Simulation summary

Within r2SCAN, a freestanding [100]-oriented nanowire, 1.58 nm in diameter, of PtAl in P2₁3 (66 atoms/cell, cell formula Al₃₃Pt₃₃) (remark: not checked against measurements) is found to have an energy per atom relative to the bulk crystal at 0 K of 0.423 eV atom⁻¹ and an excess energy normalized by the nominal surface area at 0 K of 1.85 J/m^2.

CO on N/Ru(0001) at an N precoverage of 5.9 atoms/nm² (periodic surface cell of 1.02 square nanometres) was studied in rev-vdW-DF2, where its nearest-neighbour C_ads–Ru_surf distance equals 1.91 Å and its d(C–O) in the adsorbate equals 1.15 Å.

Within HSE06 on r2SCAN geometries, an O atom (bonded to 4 In; 3.58 Å from the defect) at interstitial H (charge +1; as a hydroxyl; nearest metals In at 2.9 Å, In at 2.9 Å, In at 2.9 Å, In at 3.1 Å and In at 3.1 Å) in In₂O₃ in the amorphous phase (remark: such values missed their lab check; a learned potential made the glass) is found to have a ¹⁷O quadrupolar coupling constant C_Q of -2.16 MHz.

the dissociative (e,2e) reaction of gas-phase C₂F₅Cl leading to neutral CF₃CFCl and the F⁺ ion (parent molecule: chloropentafluoroethane) was studied in r2SCAN-D4//ωB97X-D3(BJ), where its E_th (thermochemical, 0 K) equals 22.33 eV.

Within DD-r2SCAN, Cu on Hf's site in HfZrO4 in Pc (net spin 2 μB at charge -1 and 1 μB at charge -2) (remark: such values missed their lab check) is found to have a reorganization energy in charge state -1, from the optimized geometry of charge state -2 of 1.00 eV, an electron–phonon coupling strength (Huang–Rhys factor) in charge state -1, from the geometry of charge state -2 of 20, a 1D effective phonon energy ħΩ, charge -1, -1/-2 CCD of 45 meV, a reorganization energy in charge state -2, from the optimized geometry of charge state -1 of 1.05 eV, an electron–phonon coupling strength (Huang–Rhys factor) in charge state -2, from the geometry of charge state -1 of 24 and a 1D effective phonon energy ħΩ, charge -2, -1/-2 CCD of 38 meV.

A Zn atom (bonded to 4 O; 3.37 Å from the defect) at an O vacancy (charge 0; the missing O was bonded to 1 In and 2 Ga; nearest metals Ga at 1.6 Å, Ga at 1.8 Å, In at 2.3 Å, Zn at 2.9 Å and Zn at 3.0 Å) in InGaZnO₄ in the amorphous phase was studied in r2SCAN (remark: such values missed their lab check; a learned potential made the glass; the sign means little, as η is near 1), where its C_Q (e²qQ/h) of ⁶⁷Zn equals -30.0 MHz and its EFG asymmetry parameter η equals 0.98.

Al_Ga+F near the a-SiO₂/a-InGaZnO₄ interface (model 2) (d_int = 4.1 Å (in a-InGaZnO₄, from interface #1)) was studied in TASK (remark: one site in one model; one charge is only metastable; the glass itself may hold the carrier; includes a wider rearrangement of the stack; the same calculation in HSE06 missed its lab check), where its ε(+1/-1) − E_VBM, a-InGaZnO₄ equals -0.09 eV and its ε(0/-1) − E_VBM, a-InGaZnO₄ equals -0.51 eV.

The reaction SbH3(g) → SbH2* + H* (dissociative adsorption) at two top atoms that surface each other across a trough (bare Si and bare Si) on otherwise H-terminated Si(110) (1.25 nm² simulation cell) was studied in ωB97M-V//r2SCAN+rVV10 (remark: not checked against measurements), where its energy of reaction, from isolated reactants to product equals -3.09 eV.